Computed values

Ba4ZnO (space group Cmcm), (100) surface
functional: RPBE
Ead of N using RPBE: -0.78 eV